Computed values

Calculations on a sulfur substitutional on oxygen complexed with a sulfur substitutional on oxygen (SO–SO) in baddeleyite-type HfO₂ (charge +1, spin 1/2, on the O site with 3 Hf at a mean 2.08 Å and the O site with 3 Hf at a mean 2.08 Å, about C1 symmetry, nucleus: S with 4 Hf at 2.40 to 3.08 Å and 1 S at 2.54 Å, part of the defect, 2.54 Å from the atom with the most spin) with PBEsol on HSE06 geometries (remark: this charge is never the stable one) yield an e²Qq/h of ³³S of -17.3 MHz and a local spin population from Voronoi analysis of 0.286 electrons.